Computed values

formula; space group; system; theory; remark; result; measured
AuAl; P2₁/m; under uniaxial strain of +1.5% in the [001] direction, other dimensions fixed; r²SCAN; -; computed band gap 0.0 eV; unstrained AuAl (monoclinic B31, P21/m): band gap = 0 eV (metallic, no gap)
SrCaOsH₆; F4̄3m; -; HSE06; -; ΔHf -0.7 eV atom⁻¹; -
CrSiSe₃; R3̄; -; r²SCAN+rVV10; -; volume per atom 22 Å³ per atom; -
Ni₄CuSe₈; F4̄3m; -; HSE06; doubtful: the cells may be in different spin or electronic states, so their differences needn't come from the stated change; volume per atom 19 Å³ per atom; -
α-MoB2; P6/mmm; -1.5% biaxial strain in the (11-20) plane; WC; -; "density of electronic states g(E) within roughly 0.2 eV on either side of the Fermi level 0.476 states/eV per atom; ⟨vF⟩ 6.607 10⁵ m/s; strain-induced change in total energy 8.140 meV atom⁻¹; mean in-plane stress σ∥ (positive = tensile) -10.04 GPa"; -
RhNi₄; I4/mmm; -; LDA; doubtful; "magneto-crystalline anisotropy energy per atom (positive values indicate an easy axis) -0.005 meV atom⁻¹; MCA energy density (+ easy axis, − easy plane) -0.081 MJ/m³"; -
ZrCo₅; Cmmm; -; PBEsol; -; "volumetric mass density 9.012 g/cm^3; avg. NN distance rNN 2.429 Å; unit cell dimension a 3.602 Å; b-axis length 10.95 Å; lattice parameter c 3.607 Å; shortest Co–X distance (X any atom) 2.367 Å"; -
B₃Al₃As₂Sb₄; P3m1; -; PET-OMAD-S (machine-learned potential); -; "stiffness matrix element C44 25.80 GPa; Poisson's ratio (Voigt–Reuss–Hill average) 0.322; Vickers hardness HV from an empirical formula 4.057 GPa; longitudinal wave velocity of the polycrystalline aggregate 4.587 km/s; transverse wave speed cT in a polycrystalline solid 2.350 km/s; elastic Debye temperature θD 282.5 K"; -